r2SCAN+rVV10 predicts that a t-HfO2 (110) slab in vacuum (P42/nmc, 6 cation layers) (clean surfaces, biaxial strain ε = -3%, indices of the 3.6 × 3.6 × 5.2 Å bulk cell) (remark: not checked against measurements) has an energy of the corresponding bulk at the same strain with respect to unstrained monoclinic (P21/c) bulk of 225.2 meV per cation.